Computed values

RuO4/β-Mo2N(001) (clean surface), intact molecule, surface coverage 0.69 nm^-2 / vdW-DF2 (remark: partly dissociated, with a bond stretched by over 18%; the surface is metastable, as it has a lower form) / closest bonding distance of adsorbate O to surface Mo: 1.83 Å